DFT results

Compound & Space group & System & Functional & Remark & Result & measured \\
\hline
zinc selenide & R3m & (11-20)-oriented surface, 8.0 Å film & hybrid DFT (HSE06) & - & conduction band minimum below the vacuum level 3.4 eV & ZnSe (F-43m): electron affinity = 4.09 eV (300 K) \\
KCdFBrCl & Pm & - & DFT (r2SCAN) & - & KCdFCl2–KCdFBr2 mixing energy (P21/m endmembers as reference) 2.001 meV per atom & - \\
SrHfPt & P4/nmm & (100) surface, 7.0 Å film & DFT (r2SCAN) & - & E_vac − EF 3.1 eV & - \\
SrPtAuSn2 & P4/nmm & (100)-oriented surface, 9.4 Å film & BLYP & - & E_vac − EF 3.3 eV & - \\
Ti2Ta2Zn & Fmmm & - & DFT (r2SCAN) & - & lattice parameter a 3.572 Å; b 4.310 Å; unit-cell parameter c 21.96 Å; calculated density 10.27 g/cm³; average nearest-neighbor distance ⟨dNN⟩ 2.776 Å; separation of the closest pair of atoms 2.760 Å & - \\
Hf3SnN2 & P6_3/mmc & - & hybrid DFT (HSE06) & - & electronic DOS in a window of about ±0.4 eV centered on the Fermi energy 0.228 states/eV per atom & - \\
PdPtF8 & Imm2 & - & hybrid DFT (HSE06) & - & mean nearest-neighbour (NN) distance of platinum for a coordination number of 6 1.955 Å & - \\
Zr2Hf4SeS & Amm2 & - & DFT (r2SCAN) & - & volume 20 Å^3/atom & - \\
MoGaO4 & I4_1md & (110)-oriented surface, 9.2 Å film & DFT (PBEsol) & - & total magnetic moment per atom 0.2 Bohr magnetons per atom & - \\
BaMg2Bi2 & I4/mmm & - & PET-OMAD-S (machine-learned potential) & without LO-TO splitting & top zone-centre optical mode 241 cm^-1 & - \\
Ca2Ta2Ni11Pd & I4/mmm & - & N12 & - & volume 13 Å^3/atom & - \\
LaYIrZn & F-43m & point defect Lu_{La}, 1 in 8 & optB88-vdW & doubtful: it includes the strain energy of another functional's geometry & energy of substitution -0.6 eV & - \\